{"compound": "bixbyite In2O3", "space_group": "Ia-3", "system": "Hf on In's site next to N on O's site, charge 0, on the In site with 6 O at 2.13 to 2.23 Å, atom: N with 1 Hf at 2.07 Å and 3 In at 2.13 to 2.20 Å, part of the defect", "method": "r²SCAN ΔSCF", "remark": "such values missed their lab check", "N 1s BE shift referenced to the nitrogen-on-oxygen defect with charge -1 [eV]": 0.42, "initial-state contribution to the N 1s core-level shift relative to substitutional N on the O site in charge state -1 [eV]": 0.29, "N 1s XPS shift due to final-state effects (referenced to nitrogen substituting for oxygen in the -1 charge state) [eV]": 0.13}
{"compound": "hydroxylated monoclinic HfO₂ (1̄11) facet with 2.3 terminal OH and 2.3 μ-OH groups per nm²", "system": "N atom (in C4H12N2Sb; bonded to 2 C and Sb, and to Hf of the surface; one of 2 alike) of the adsorbed product of the step O-H* + Sb(NMe2)3 → O-Sb(NMe2)2* + HNMe2, coverage 0.76 × 10¹⁴ cm⁻²", "method": "HSE06 ΔSCF on r²SCAN+rVV10 geometries", "remark": "not checked against measurements; the product may have lower forms; less sure, as electrons probably drifted into a level that the hole pulls down", "core-level N 1s binding-energy shift (relative to N bonded to 2 C and Sb in gaseous Sb(NMe2)3) [eV]": 0.55}
{"compound": "SiO₂/Si₃N₄ interface", "system": "N atom (bonded to 3 Si at 1.70 to 1.92 Å; 2.7 Å from the defect's centre; 1.0 Å into the amorphous Si3N4 from the interface) at an O vacancy (charge -1; spin moment 1 μB; 0.4 Å into the amorphous SiO2 from the interface) in a stack", "method": "PBEsol ΔSCF on HSE06 geometries", "remark": "atoms' shifts narrowly missed their lab check; one small model of the interface; the mean of any spin-split line; the carrier is trapped on other atoms nearby", "N 1s chemical shift relative to the same atom in the absence of the defect [eV]": -1.42}
{"compound": "wurtzite AlN", "space_group": "P63mc", "system": "Hf on Al's site next to interstitial N, charge 0, atom: N with 1 N at 1.49 Å, 2 Al at 1.78 to 1.90 Å and 1 Hf at 2.06 Å, part of the defect", "method": "HSE06 ΔSCF on r²SCAN geometries", "remark": "such values missed their lab check", "N 1s XPS chemical shift relative to the defect-free host [eV]": 0.20}